Calculated properties

[RPBE//rev-vdW-DF2] dissociation of adsorbed SiH3 into adsorbed SiH2 and adsorbed H on the Si-terminated (011) surface of IrSi (b < a < c setting) precovered with 15.3 Si per nm², lateral cell area: 1.57 nm² (remark: the layer is metastable; the clean surface's value is doubtful): ETS(covered) − ETS(clean), both relative to the gas phase = 0.82 eV
[optB88-vdW//rev-vdW-DF2] transfer of one hydrogen atom from HCHO* to the surface, leaving HCO*, on Ir(111) initially covered with 1.9 Cp rings/nm², lateral cell area: 1.61 nm² (remark: the same calculation in rev-vdW-DF2 missed its lab check on clean surfaces' barriers; the layer has a lower arrangement that the search missed; the saddle is mainly another motion than the bond's breaking; the clean surface's cell may differ in width; the clean surface's value is doubtful): ETS(covered) − ETS(clean), both relative to the gas phase = -0.01 eV
[RPBE//rev-vdW-DF2] the reaction (CH3)3CNH2* → CH3C(CH2)(CH3)NH2* + H* on Rh(111) precovered with 1.3 hfac per nm², 1.57 nm² cell, hfac: hexafluoroacetylacetonate (remark: the clean surface's cell may differ in width): ETS(covered) − ETS(clean), both relative to the gas phase = -0.18 eV
[optB88-vdW//rev-vdW-DF2] dissociation of adsorbed Si3H8 into adsorbed SiH3SiH2 and SiH3 on the Ni/Si-terminated NiSi(111) surface bearing 1.9 cyclopentadienyl (Cp) per nm², lateral cell area: 1.54 nm² (remark: the same calculation in rev-vdW-DF2 missed its lab check on clean surfaces' barriers; the clean surface's cell may differ in width): ETS(covered) − ETS(clean), both relative to the gas phase = 0.05 eV
[optB88-vdW//rev-vdW-DF2] conversion of adsorbed Mo(acac)3 into adsorbed Mo(CH3C(O)CC(CH3)O)(acac)2 plus adsorbed H on Mo(110) covered beforehand with 24.0 B per nm², 1.75 nm² cell, acac: acetylacetonate (remark: the same calculation in rev-vdW-DF2 missed its lab check on clean surfaces' barriers; the search may have missed a lower arrangement of the layer; the clean surface was searched harder than the layer; it binds differently on the clean surface): ETS(covered) − ETS(clean), both relative to the gas phase = 4.43 eV
[rev-vdW-DF2] the reaction Ni(CH2CHCH2)(Cp)* → Ni(CH2CCH2)(Cp)* + H* on Ni-terminated δ-Ni2Si(100) (axes b < a < c) precovered with 2.9 N(CH3)2 per nm², 1.05 nm² cell (remark: this method missed its lab check on clean surfaces' barriers; the layer rearranges into a higher form than its reference, and a lower one may exist; it binds differently on the clean surface): ETS(covered) − ETS(clean), both relative to the gas phase = 1.52 eV
[optB88-vdW//rev-vdW-DF2] the reaction HCOOH* → COOH* + H* on Ru(10-15) precovered with 1.8 (EtCp) per nm², 1.69 nm² cell (remark: the same calculation in rev-vdW-DF2 missed its lab check on clean surfaces' barriers; the clean surface was searched harder than the layer; the saddle is mainly another motion than the bond's breaking; the clean surface's cell may differ in width; the clean surface's value is doubtful): ETS(covered) − ETS(clean), both relative to the gas phase = -0.06 eV
[rev-vdW-DF2] decomposition of CoH(PF3)4* to CoH(PF3)3* + PF3* on Cl-covered Co/Si-terminated CoSi(100) at 6.4 Cl/nm², lateral cell area: 1.56 nm² (remark: this method missed its lab check on clean surfaces' barriers; the clean surface's value is doubtful): ETS(covered) − ETS(clean), both relative to the gas phase = 1.10 eV
[optB88-vdW//rev-vdW-DF2] the reaction Ta(CH3)3Cl2* → Ta(CH3)2Cl2* + CH3* on Si-terminated TaSi2(10-12) precovered with 6.5 I per nm², 1.53 nm² cell (remark: the same calculation in rev-vdW-DF2 missed its lab check on clean surfaces' barriers; the surface itself rearranges; the layer rearranges into a higher form than its reference, and a lower one may exist; the search may have missed a lower arrangement of the layer; only an estimate, as no saddle converged; it binds differently on the clean surface): ETS(covered) − ETS(clean), both relative to the gas phase = 2.07 eV
[r²SCAN+rVV10//rev-vdW-DF2] reaction Sc(N(CH3)2)3* → Sc(CH3NCH2)(N(CH3)2)2* + H* on Al/Sc-terminated Al3Sc(111) precovered with 5.4 C2H5 per nm², lateral cell area: 2.03 nm² (remark: the same calculation in rev-vdW-DF2 missed its lab check on clean surfaces' barriers; the barrier may be too high, as the path starts above the reactants' lowest state; it binds differently on the clean surface): ETS(covered) − ETS(clean), both relative to the gas phase = 2.40 eV
[RPBE//rev-vdW-DF2] Ti(CH3)Cl3* dissociation to TiCl3* and CH3* on the Al-terminated Al3Ti(110) surface at a precoverage of 17.9 Ti nm⁻², lateral cell area: 1.4 nm² (remark: the saddle has no imaginary mode on a rigid slab; the surface itself rearranges; the clean surface was searched harder than the layer): ETS(covered) − ETS(clean), both relative to the gas phase = -4.05 eV
[optB88-vdW//rev-vdW-DF2] the reaction Co(tmeda)Cl2* → Co(CH3N(CH3)CH2CHN(CH3)CH3)Cl2* + H* on Si-terminated CoSi2(111) precovered with 6.1 Co per nm², 1.49 nm² cell, tmeda: tetramethylethylenediamine (remark: the same calculation in rev-vdW-DF2 missed its lab check on clean surfaces' barriers; the barrier may be too high, as the path starts above the reactants' lowest state; the clean surface was searched harder than the layer; the clean surface's value is doubtful): ETS(covered) − ETS(clean), both relative to the gas phase = 0.15 eV